Calculated properties

crystal; space group; case; theory; remark; result; experiment
Au1 Rh1 Ta1; I4mm; -; PBEsol; -; "optical reflectivity at a wavelength of 589 nm 50.26 %; refractive index at 589 nm 5.181; k at 589 nm 1.859; refractive index at 193 nm 1.530; k at 193 nm 2.343"; -
CaMg2Ag4; I4/mmm; on the lattice of BaMg2Ag4; r2SCAN; -; "optical reflectivity at a wavelength of 589 nm 81.08 %; refractive index at 589 nm 0.913; k at 589 nm 3.957; refractive index at 193 nm 0.722; k at 193 nm 1.255"; -
Ga4 N1 P3; P3m1; +1% uniaxial strain along [1-100]; r2SCAN; -; "optical reflectivity at a wavelength of 589 nm 27.64 %; refractive index at 589 nm 3.206; k at 589 nm 0.181; refractive index at 193 nm 1.885; k at 193 nm 2.779"; -
PdNi2Si2; I4/mmm; at 2 GPa; PBEsol; -; "optical reflectivity at a wavelength of 589 nm 59.57 %; refractive index at 589 nm 2.888; k at 589 nm 3.668; refractive index at 193 nm 1.702; k at 193 nm 2.088"; -
Ag2 As2 Ba1; I4/mmm; +1.6% uniaxial strain along [001], other dimensions held; PBEsol; -; "optical reflectivity at a wavelength of 589 nm 38.47 %; refractive index at 589 nm 2.682; k at 589 nm 1.970; refractive index at 193 nm 1.367; k at 193 nm 1.856"; -
ThCuPO; P4/nmm; +2% biaxial strain in the (110) plane, other dimensions held; PBEsol; -; "optical reflectivity at a wavelength of 589 nm 44.90 %; refractive index at 589 nm 4.470; k at 589 nm 1.590; refractive index at 193 nm 2.142; k at 193 nm 2.192"; -
Ca1 Os1 Pt1 Si2; I-4m2; -; TM; -; "optical reflectivity at a wavelength of 589 nm 51.76 %; refractive index at 589 nm 3.120; k at 589 nm 2.983; refractive index at 193 nm 2.046; k at 193 nm 1.810"; -
Ca2 O6 Rh1 Zn1; C2/m; at 2.5 GPa; PBEsol; -; "optical reflectivity at a wavelength of 589 nm 15.78 %; refractive index at 589 nm 1.638; k at 589 nm 0.906; refractive index at 193 nm 1.667; k at 193 nm 0.749"; -
Cd1 Nb1 O3; R-3; -; r2SCAN; -; "optical reflectivity at a wavelength of 589 nm 19.85 %; refractive index at 589 nm 1.900; k at 589 nm 1.036; refractive index at 193 nm 1.637; k at 193 nm 1.324"; -
K2NiF4-type Ca2GeO4; -; -; HSE06+BSE; -; "optical reflectivity at a wavelength of 589 nm 11.42 %; refractive index at 589 nm 2.021"; -
Bi1 C2 Hf4 In1; P-6m2; on the lattice of Hf4InC2Sb; PBEsol; -; "optical reflectivity at a wavelength of 589 nm 48.87 %; refractive index at 589 nm 3.038; k at 589 nm 2.732; refractive index at 193 nm 1.721; k at 193 nm 2.314"; -
Si2Se3; P-31m; -; r2SCAN+rVV10; -; "optical reflectivity at a wavelength of 589 nm 32.93 %; refractive index at 589 nm 3.605; k at 589 nm 0.542; refractive index at 193 nm 1.909; k at 193 nm 2.490"; -
S2 Se1 Te3 Zr3; R3; -; rev-vdW-DF2; -; "optical reflectivity at a wavelength of 589 nm 31.40 %; refractive index at 589 nm 2.264; k at 589 nm 1.596; refractive index at 193 nm 1.856; k at 193 nm 1.749"; -
C1 Ti2 Zr1; Cmmm; -; r2SCAN; -; "optical reflectivity at a wavelength of 589 nm 53.88 %; refractive index at 589 nm 2.650; k at 589 nm 3.108; refractive index at 193 nm 1.408; k at 193 nm 2.101"; -
NiPt; Amm2; +1% uniaxial strain along [001], other dimensions held; r2SCAN; -; "optical reflectivity at a wavelength of 589 nm 67.64 %; refractive index at 589 nm 2.569; k at 589 nm 4.361; refractive index at 193 nm 1.297; k at 193 nm 1.610"; -
TiAl3-type Pd3In; I4/mmm; -; PBEsol; -; "optical reflectivity at a wavelength of 589 nm 62.93 %; refractive index at 589 nm 2.424; k at 589 nm 3.800; k at 193 nm 1.413"; -
Sc4AlInSi4; P4/m; -; r2SCAN+rVV10; -; "optical reflectivity at a wavelength of 589 nm 52.29 %; refractive index at 589 nm 3.880; k at 589 nm 2.952; refractive index at 193 nm 1.577; k at 193 nm 2.412"; -
Nb5W4Co; P4/mmm; -; LDA; -; "optical reflectivity at a wavelength of 589 nm 61.50 %; refractive index at 589 nm 3.054; k at 589 nm 3.911; refractive index at 193 nm 0.984; k at 193 nm 3.024"; -
ordered Ba0.5Ca0.5Cd2As2; Cmmm; -; CAM-B3LYP; -; "optical reflectivity at a wavelength of 589 nm 29.22 %; refractive index at 589 nm 3.353; k at 589 nm 0.000; refractive index at 193 nm 2.312; k at 193 nm 2.756"; -
B3 Hf2; Cmcm; -; r2SCAN; -; "optical reflectivity at a wavelength of 589 nm 45.12 %; refractive index at 589 nm 3.297; refractive index at 193 nm 2.120"; -
Ru2 Si1; P-62m; -; SCAN; -; "optical reflectivity at a wavelength of 589 nm 64.75 %; refractive index at 589 nm 2.653; k at 589 nm 4.094; refractive index at 193 nm 1.845; k at 193 nm 1.946"; -
Hf4B3C; Pm-3m; -; r2SCAN-L; -; "optical reflectivity at a wavelength of 589 nm 51.23 %; refractive index at 589 nm 1.795; k at 589 nm 2.629; refractive index at 193 nm 2.071; k at 193 nm 1.931"; -
Ag2 Ca1 Ge1 O4; I222; -; r2SCAN; -; "optical reflectivity at a wavelength of 589 nm 14.80 %; refractive index at 589 nm 2.246; k at 589 nm 0.085; refractive index at 193 nm 1.667; k at 193 nm 0.779"; -
rock-salt ZnS; Fm-3m; -1.6% biaxial strain in the (001) plane; r2SCAN; doubtful: the smearing may have much effect on the result; "optical reflectivity at a wavelength of 589 nm 27.18 %; refractive index at 589 nm 3.179; k at 589 nm 0.002"; unstrained ZnS (zincblende, F-43m): refractive index = 2.37 (average index)
Fe1 Ge2; I4/mcm; +1.5% uniaxial strain along [001]; PBEsol; -; "optical reflectivity at a wavelength of 589 nm 49.34 %; refractive index at 589 nm 3.963; k at 589 nm 2.580; refractive index at 193 nm 1.195; k at 193 nm 3.085"; -
Mg3 Te4 Y1; Cmmm; +1% biaxial strain in the (001) plane; r2SCAN; -; "optical reflectivity at a wavelength of 589 nm 18.95 %; refractive index at 589 nm 2.522; k at 589 nm 0.203; refractive index at 193 nm 1.404; k at 193 nm 2.357"; -
B1 O1 Sb1 V1; P4/nmm; -; r2SCAN; -; "optical reflectivity at a wavelength of 589 nm 43.31 %; refractive index at 589 nm 3.455; k at 589 nm 2.129; refractive index at 193 nm 1.538; k at 193 nm 1.857"; -
O1 P1 Se2 Y4; P2/m; -; r2SCAN; -; "optical reflectivity at a wavelength of 589 nm 35.09 %; refractive index at 589 nm 1.427; k at 589 nm 1.704; refractive index at 193 nm 2.150; k at 193 nm 1.705"; -
wurtzstannite Cu2ZnSnSe4; -; -; BEEF-vdW; -; "optical reflectivity at a wavelength of 589 nm 29.74 %; refractive index at 589 nm 3.143; k at 589 nm 0.854; refractive index at 193 nm 1.873; k at 193 nm 2.157"; -
SrCu2SiTe4; I222; -; r2SCAN; -; "optical reflectivity at a wavelength of 589 nm 31.02 %; refractive index at 589 nm 3.431; k at 589 nm 0.512; refractive index at 193 nm 1.533; k at 193 nm 2.121"; -
PdZrF6; R-3; -; TM; -; "optical reflectivity at a wavelength of 589 nm 3.600 %; refractive index at 589 nm 1.468; k at 589 nm 0.009; refractive index at 193 nm 1.557; k at 193 nm 0.130"; -
PdRuSi2; P4mm; on the lattice of NiPdSi2; PBEsol; -; "optical reflectivity at a wavelength of 589 nm 52.20 %; refractive index at 589 nm 3.959; k at 589 nm 2.921; refractive index at 193 nm 2.254; k at 193 nm 2.380"; -